Calculated properties

We ran r²SCAN on Y2Rh4Ga3 [Cmce, orthorhombic] and found that its Y 4d partial density of states at the Fermi level per eV per Y atom is 0.32, its Rh 4d partial density of states at the Fermi level per eV per Rh atom is 0.29, its Ga 4s partial density of states at the Fermi level per eV per Ga atom is 0.046 and its Ga 4p partial density of states at the Fermi level per eV per Ga atom is 0.24. When CsTaNiS3 [P2_1/m, monoclinic] is calculated with r²SCAN, the plasma frequency ωp is 0.41 eV, the vF,rms is 1.62 ×10⁵ m/s, the interconnect figure of merit ρλ is 577 ×10⁻¹⁶ Ω m², the smallest intraband plasma frequency is 0.13 eV, the largest principal plasma frequency is 0.61 eV and the figure of merit ρλ along the optimal transport axis is 288 ×10⁻¹⁶ Ω m². When β-iron(II) molybdate is calculated with r²SCAN+U, the density is 4.33 g cm⁻³. As measured, FeMoO4 (C2/m) has a density of 4.368 g/cm³ (β (MnMoO4 type, monoclinic), X-ray density). We ran r²SCAN on Zr5Co2Rh [I4/mcm, tetragonal] and found that its imaginary part of the interband dielectric function at 0.5 eV is 93, its imaginary part of the interband dielectric function at 0.75 eV is 71, its imaginary part of the interband dielectric function at 1 eV is 48, its imaginary part of the interband dielectric function at 1.25 eV is 43, its imaginary part of the interband dielectric function at 1.5 eV is 33 and its imaginary part of the interband dielectric function at 2 eV is 25.